Calculated properties

Formula, Symmetry, Case, Theory, Result
Rh, "Fm-3m, No. 225", "randomly distributed Zr_Rh substitutional defects, c = 12.0/100 per lattice site", r2SCAN on PBEsol geometries, "g(E_F), electronic density of states per atom at the Fermi level 1.0 states/(eV atom)"
W, "Im-3m, No. 229", "randomly distributed In_W substitutional defects, c = 3.0/100 per lattice site", GGA-PBEsol, "g(E_F), electronic density of states per atom at the Fermi level 0.43 states/(eV atom)"
Nb, Im-3m, "randomly placed interstitial C atoms, 6.0 per 100 lattice sites", LDA on PBEsol geometries, "g(E_F), electronic density of states per atom at the Fermi level 1.2 states/(eV atom)"
CoSi2, "Fm-3m, No. 225", "randomly distributed Ir_Co substitutional defects, 2.9 defects per 100 lattice sites, i.e. 9% of the Co sublattice", r2SCAN on PBEsol geometries, "g(E_F), electronic density of states per atom at the Fermi level 0.30 states/(eV atom)"
AlRu, "Pm-3m, No. 221", "randomly located boron interstitial defects (B_i), c = 2.8/100 per lattice site", r2SCAN on PBEsol geometries, "g(E_F), electronic density of states per atom at the Fermi level 0.69 states/(eV atom)"
Re, "P63/mmc, No. 194", "freestanding 1.78 nm (0001) film, 8-layer slab", RPBE on rescaled r2SCAN geometries, "g(E_F), electronic density of states per atom at the Fermi level 0.592 states/(eV atom)"
Ru, P63/mmc, "randomly placed Sb atoms on Ru sites, 12.0 per 100 lattice sites", LDA on PBEsol geometries, "g(E_F), electronic density of states per atom at the Fermi level 0.85 states/(eV atom)"
PtAl2, Fm-3m, "antisite disorder, long-range order parameter 0.74, where 1 is ordered and 0 random", GGA-PBEsol, "g(E_F), electronic density of states per atom at the Fermi level 0.38 states/(eV atom); ΔE per atom with respect to the ideal crystal 0.204 eV per atom"